Simulation summary

At the r²SCAN+rVV10 level, C<sub>12</sub>H<sub>16</sub>Cs<sub>2</sub>N<sub>12</sub>O<sub>16</sub>Zn (C2/m) shows an occupation n_5p per Cs atom of 6.0, a Cs 5p-band center vs. VBM (occupied states) of -5.12 eV, an occupation n_3d per Zn atom of 10, a Zn 3d-band center vs. VBM (occupied states) of -3.51 eV, an occupation n_2p per C atom of 1.8 and a C 2p-band center vs. VBM (occupied states) of -6.34 eV.
According to DFT-r2SCAN, Ag3SbF12 (P-1) has an occupation n_2p per F atom of 5.6 and a F 2p-band center vs. VBM (occupied states) of -3.63 eV.
According to DFT-r2SCAN, MgFeGa (P4/nmm) has an occupation n_3d per Fe atom of 6.8, a normalized first moment of the occupied Fe 3d projected density of states about E<sub>F</sub> of -2.53 eV, an occupation n_4s per Ga atom of 1.5, a normalized first moment of the occupied Ga 4s projected density of states about E<sub>F</sub> of -6.71 eV, an occupation n_4p per Ga atom of 3.1 and a normalized first moment of the occupied Ga 4p projected density of states about E<sub>F</sub> of -2.72 eV.
According to DFT-r2SCAN, Ca<sub>2</sub>Ni<sub>4</sub>ZnGa<sub>3</sub> (P-4m2) has an occupation n_3d per Ni atom of 9.0, a normalized first moment of the occupied Ni 3d projected density of states about E<sub>F</sub> of -1.87 eV, an occupation n_3d per Zn atom of 10, a normalized first moment of the occupied Zn 3d projected density of states about E<sub>F</sub> of -7.35 eV, an occupation n_4s per Ga atom of 1.5 and a normalized first moment of the occupied Ga 4s projected density of states about E<sub>F</sub> of -6.74 eV.
At the DFT-r2SCAN level, Ta<sub>3</sub>WMn<sub>8</sub> (P1) shows an occupation n_5d per Ta atom of 4.1, a normalized first moment of the occupied Ta 5d projected density of states about E<sub>F</sub> of -2.28 eV, an occupation n_5d per W atom of 5.1, a normalized first moment of the occupied W 5d projected density of states about E<sub>F</sub> of -2.27 eV, an occupation n_3d per Mn atom of 5.7 and a normalized first moment of the occupied Mn 3d projected density of states about E<sub>F</sub> of -2.72 eV.
According to DFT-r2SCAN, cubic double perovskite Ba<sub>2</sub>CaOsO<sub>6</sub> has an occupation n_5p per Ba atom of 5.9, a normalized first moment of the occupied Ba 5p projected density of states about E<sub>F</sub> of -12.27 eV, an occupation n_5d per Os atom of 5.0, a normalized first moment of the occupied Os 5d projected density of states about E<sub>F</sub> of -5.43 eV, an occupation n_2p per O atom of 5.1 and a normalized first moment of the occupied O 2p projected density of states about E<sub>F</sub> of -3.43 eV.
According to r²SCAN+rVV10, Ca8AsP3I4 (R-3m) has an occupation n_5p per I atom of 5.7 and an I 5p-band center vs. VBM (occupied states) of -3.63 eV.
According to DFT-r2SCAN, Sr<sub>2</sub>IrPt<sub>3</sub>Ge<sub>4</sub> (P-4m2) has an occupation n_5d per Ir atom of 8.2, a normalized first moment of the occupied Ir 5d projected density of states about E<sub>F</sub> of -3.08 eV, an occupation n_5d per Pt atom of 9.0, a normalized first moment of the occupied Pt 5d projected density of states about E<sub>F</sub> of -3.98 eV, an occupation n_4s per Ge atom of 1.5 and a normalized first moment of the occupied Ge 4s projected density of states about E<sub>F</sub> of -9.14 eV.